Computed values

Crystal & Space group & System & Method & Remark & Highest optical phonon frequency at Γ [cm-1] \\
\hline
Hg5SSe4 & I4/mmm & - & HSE06 & without LO-TO splitting & 184 \\
Cd4SSe3 & Pmmm & - & SevenNet-0 (machine-learned potential) & without LO-TO splitting & 205 \\
rhombohedral ordered Mg$_{0.75}$Cd$_{0.25}$S & No. 166 & - & r2SCAN & without LO-TO splitting & 383 \\
tetragonal AuGe$_{2}$LaMg & No. 119 & - & HSE06 & without LO-TO splitting & 277 \\
tetragonal magnesium boron nitride & No. 123 & shear strain of +1.2% between the [110] and [001] directions & PBEsol & without LO-TO splitting & 1741 \\
orthorhombic Ba$_{2}$Cu$_{3}$S$_{5}$ & No. 65 & - & PBEsol & without LO-TO splitting & 358 \\
cubic Cu$_{3}$LiTe$_{4}$Ti & No. 215 & - & r2SCAN & without LO-TO splitting & 317 \\
rhombohedral ordered CdSe$_{0.5}$Te$_{0.5}$ & No. 166 & - & r2SCAN & without LO-TO splitting & 155 \\
tetragonal cadmium diarsenide & No. 98 & under biaxial strain of -4.5% in the (110) plane, other dimensions fixed & PBEsol & without LO-TO splitting & 272 \\
trigonal CdHg$_{4}$S$_{8}$Zn$_{3}$ & No. 156 & - & PBEsol & without LO-TO splitting & 328 \\
trigonal C$_{4}$SiTaTi$_{2}$ & No. 156 & -1.6% uniaxial strain parallel to [0001] & PBEsol & without LO-TO splitting & 757 \\
CsHSe & R3m & - & r2SCAN & without LO-TO splitting & 2385 \\
tetragonal AgCdLiS$_{4}$Si & No. 82 & - & PBEsol & without LO-TO splitting & 512 \\
In4NP2As & R3m & at 8 GPa & r2SCAN & without LO-TO splitting & 542 \\
monoclinic HfSe$_{2}$TaTe$_{2}$ & No. 10 & - & BEEF-vdW & without LO-TO splitting & 215 \\
trigonal GeO$_{6}$SiSn & No. 149 & (0001) in-plane biaxial strain of -4.5% & PBEsol & without LO-TO splitting & 812 \\